DFT results

* Ca2NbO4 (I4/mmm): r²SCAN formation energy per atom -3.0 eV per atom
* ScZrIr2 (P4/mmm): OFR2 formation energy per atom -1.0 eV per atom
* NaCaLuF6 (P3): MS2 (remark: doubtful: it includes the strain energy of another functional's geometry) formation energy per atom -3.7 eV per atom
* W2STeSe2 (Cm): r2SCAN+rVV10 formation energy per atom -0.5 eV per atom
* BaAg2Sn3 (P6/mmm): r2SCAN+D3(BJ)-ATM formation energy per atom -0.3 eV per atom
* Li2BeZnSb2 (P-4m2): GGA-PBEsol formation energy per atom -0.2 eV per atom
* Hf2C (Fd-3m): SCAN (remark: doubtful: it includes the strain energy of another functional's geometry) formation energy per atom -0.8 eV per atom
* TaAgCo2 (P4/mmm): LDA formation energy per atom 0.0 eV per atom
* GaAlB2As4 (Amm2): GGA-PBEsol formation energy per atom 0.0 eV per atom
* ZnAg5 (P4/mmm): rSCAN (remark: doubtful: it includes the strain energy of another functional's geometry) formation energy per atom 0.0 eV per atom
* KCu4P3 (R-3m): SCAN+rVV10 formation energy per atom -0.2 eV per atom
* RhF3 (R-3c): AM05 formation energy per atom -1.7 eV per atom; vs observed: formation enthalpy = -143.6 kcal/mol (298 K)
* Hf3Si3N8 (R-3m): GGA-PBEsol formation energy per atom -1.2 eV per atom
* MgCu3B (P6_3/mmc): PET-OMAD-S (machine-learned potential) formation energy per atom 0.1 eV per atom
* TiZr3SSe7 (P3m1): vdW-DF-cx formation energy per atom -1.4 eV per atom
* Na3TaO4 (C2/m): SevenNet-l3i5 (machine-learned potential) formation energy per atom -2.2 eV per atom